Crystal, Symmetry, Case, Method, Result
Fe1 Ni1 Pd1(010) surface, "Imm2, No. 44", 3.5 Å slab, DFT-PBEsol, average nearest-neighbor distance ⟨d_NN⟩ 2.401 Å; distance between the top and bottom atomic planes of the slab 1.977 Å; shortest interatomic contact 2.347 Å
Mn3 Sn1(0001) surface, "P6_3/mmc, No. 194", 6.5 Å slab, DFT-PBE, average nearest-neighbor distance ⟨d_NN⟩ 2.700 Å; distance between the top and bottom atomic planes of the slab 5.060 Å; shortest interatomic contact 2.681 Å
In5N2As3, R3m, "(11-20) surface, 4.0 Å film", DFT-PBEsol, average nearest-neighbor distance ⟨d_NN⟩ 2.275 Å; distance between the top and bottom atomic planes of the slab 3.115 Å; shortest interatomic contact 2.066 Å
chalcopyrite-type ZnGeP2(110) surface, -, 3.9 Å slab, DFT-PBE, average nearest-neighbor distance ⟨d_NN⟩ 2.279 Å; distance between the top and bottom atomic planes of the slab 2.717 Å; shortest interatomic contact 2.261 Å
ordered TiGe0.5Si1.5(001) surface, "P2/c, No. 13", 4.3 Å slab, DFT-PBEsol, average nearest-neighbor distance ⟨d_NN⟩ 2.493 Å; distance between the top and bottom atomic planes of the slab 2.424 Å; shortest interatomic contact 2.429 Å
Al1 O3 Y1(11-20) surface, "R-3c, No. 167", 8.0 Å slab, DFT-PBE, average nearest-neighbor distance ⟨d_NN⟩ 1.945 Å; distance between the top and bottom atomic planes of the slab 7.207 Å; shortest interatomic contact 1.836 Å
rhombohedral LaGaO3(11-20) surface, -, 5.6 Å slab, DFT-PBE, average nearest-neighbor distance ⟨d_NN⟩ 2.020 Å; distance between the top and bottom atomic planes of the slab 4.708 Å; shortest interatomic contact 1.878 Å
Al1 Au1, -, "film with its surfaces parallel to the (001) planes, about 12 Å thick, with tin in place of the outermost aluminum", DFT-PBEsol, average nearest-neighbor distance ⟨d_NN⟩ 2.598 Å; vertical distance between the top and bottom atoms 11.98 Å; substituent–host NN distance in the slab 2.816 Å
Al1 C1 Si1 Ta1(11-20) surface, "R3m, No. 160", 4.5 Å slab, DFT-r2SCAN, average nearest-neighbor distance ⟨d_NN⟩ 2.160 Å; distance between the top and bottom atomic planes of the slab 3.180 Å; shortest interatomic contact 2.008 Å
Co1 Ge1 Ni1 Si1(100) surface, "P2_1, No. 4", 4.5 Å slab, DFT-PBEsol, average nearest-neighbor distance ⟨d_NN⟩ 2.326 Å; distance between the top and bottom atomic planes of the slab 3.078 Å; shortest interatomic contact 2.272 Å
ordered Hf0.5Ti0.5Si(010) surface, "Pmc2_1, No. 26", 10.3 Å slab, DFT-PBE, average nearest-neighbor distance ⟨d_NN⟩ 2.520 Å; distance between the top and bottom atomic planes of the slab 9.352 Å; shortest interatomic contact 2.393 Å
Pt1 Si2 Ta1(100) surface, "Pmn2_1, No. 31", 7.0 Å slab, DFT-PBEsol, average nearest-neighbor distance ⟨d_NN⟩ 2.450 Å; distance between the top and bottom atomic planes of the slab 5.490 Å; shortest interatomic contact 2.343 Å
Al1 As1 B1 Sb1(11-20) surface, "R3m, No. 160", 7.8 Å slab, DFT-PBE, average nearest-neighbor distance ⟨d_NN⟩ 2.278 Å; distance between the top and bottom atomic planes of the slab 7.152 Å; shortest interatomic contact 2.085 Å
B1 Fe1 Ni1(010) surface, "Ima2, No. 46", 5.0 Å slab, DFT-PBEsol, average nearest-neighbor distance ⟨d_NN⟩ 2.001 Å; distance between the top and bottom atomic planes of the slab 4.064 Å; shortest interatomic contact 1.938 Å
Al2 Cu1(110) surface, "Pmmm, No. 47", 8.7 Å slab, DFT-PBEsol, average nearest-neighbor distance ⟨d_NN⟩ 2.612 Å; distance between the top and bottom atomic planes of the slab 6.709 Å; shortest interatomic contact 2.565 Å
VNi2, -, "(001) film, about 8 Å thick, with Pt for the outermost Ni", DFT-PBEsol, average nearest-neighbor distance ⟨d_NN⟩ 2.446 Å; vertical distance between the top and bottom atoms 6.469 Å; substituent–host NN distance in the slab 2.568 Å
Si2N2O, Cmc21, "(010) surface, 11.0 Å film", DFT-PBEsol, average nearest-neighbor distance ⟨d_NN⟩ 1.655 Å; distance between the top and bottom atomic planes of the slab 9.733 Å; shortest interatomic contact 1.610 Å
Bi1 S3 Sb1, "C2/m, No. 12", "free-standing 2D crystal, 1L", PBE+D3(BJ), average nearest-neighbor distance ⟨d_NN⟩ 2.711 Å; vertical distance between the top and bottom atoms 6.601 Å; lattice constant a 3.935 Å; unit-cell edge length b 6.830 Å
Au2 Ti1(110) surface, "I4/mmm, No. 139", 9.7 Å slab, DFT-PBEsol, average nearest-neighbor distance ⟨d_NN⟩ 2.745 Å; distance between the top and bottom atomic planes of the slab 7.240 Å; shortest interatomic contact 2.728 Å
LaAu, -, "(110) film, about 10 Å thick, with Y for the outermost La", DFT-PBEsol, average nearest-neighbor distance ⟨d_NN⟩ 2.969 Å; vertical distance between the top and bottom atoms 7.688 Å; substituent–host NN distance in the slab 2.900 Å
TiAlAs, Fdd2, "(010) surface, 11.1 Å film", DFT-PBE, average nearest-neighbor distance ⟨d_NN⟩ 2.627 Å; distance between the top and bottom atomic planes of the slab 9.334 Å; shortest interatomic contact 2.562 Å
Ca1 Ge2 Mg1 Si2(11-20) surface, "R3m, No. 160", 5.8 Å slab, DFT-PBEsol, average nearest-neighbor distance ⟨d_NN⟩ 2.553 Å; distance between the top and bottom atomic planes of the slab 4.444 Å; shortest interatomic contact 2.366 Å
face-centered cubic Ru(111) surface, -, 17.6 Å slab, DFT-PBE, average nearest-neighbor distance ⟨d_NN⟩ 2.648 Å; distance between the top and bottom atomic planes of the slab 15.23 Å; shortest interatomic contact 2.611 Å
Al4 Cu1 Ir1(100) surface, "I422, No. 97", 9.0 Å slab, DFT-PBEsol, average nearest-neighbor distance ⟨d_NN⟩ 2.470 Å; distance between the top and bottom atomic planes of the slab 7.875 Å; shortest interatomic contact 2.430 Å
Bi1 Br1 I2 Sb2(100) surface, "P2_1, No. 4", 8.7 Å slab, DFT-PBE, average nearest-neighbor distance ⟨d_NN⟩ 2.844 Å; distance between the top and bottom atomic planes of the slab 10.51 Å; shortest interatomic contact 2.652 Å
La1 Na1 O1 Se1(11-20) surface, "R3m, No. 160", 4.0 Å slab, DFT-PBE, average nearest-neighbor distance ⟨d_NN⟩ 2.340 Å; distance between the top and bottom atomic planes of the slab 2.712 Å; shortest interatomic contact 2.141 Å
TaNbC2, P-6m2, "(11-20) surface, 3.7 Å film", DFT-PBE, average nearest-neighbor distance ⟨d_NN⟩ 2.065 Å; distance between the top and bottom atomic planes of the slab 2.909 Å; shortest interatomic contact 2.009 Å
CoAl6, C2/m, "(100) surface, 4.3 Å film", DFT-PBE, average nearest-neighbor distance ⟨d_NN⟩ 2.486 Å; distance between the top and bottom atomic planes of the slab 2.712 Å; shortest interatomic contact 2.424 Å
zinc-blende InBi(110) surface, -, 4.7 Å slab, DFT-PBEsol, average nearest-neighbor distance ⟨d_NN⟩ 2.872 Å; distance between the top and bottom atomic planes of the slab 3.072 Å; shortest interatomic contact 2.872 Å
ordered Zr0.5Ti0.5NbN2(010) surface, "C2/m, No. 12", 6.3 Å slab, DFT-PBE, average nearest-neighbor distance ⟨d_NN⟩ 2.060 Å; distance between the top and bottom atomic planes of the slab 4.694 Å; shortest interatomic contact 1.953 Å
Ag2 Ni1 Sn1(100) surface, "Pmn2_1, No. 31", 9.1 Å slab, DFT-PBEsol, average nearest-neighbor distance ⟨d_NN⟩ 2.692 Å; distance between the top and bottom atomic planes of the slab 7.137 Å; shortest interatomic contact 2.565 Å
Al5 Cu4 Fe1(010) surface, "C2/m, No. 12", 8.0 Å slab, DFT-PBEsol, average nearest-neighbor distance ⟨d_NN⟩ 2.449 Å; distance between the top and bottom atomic planes of the slab 6.175 Å; shortest interatomic contact 2.411 Å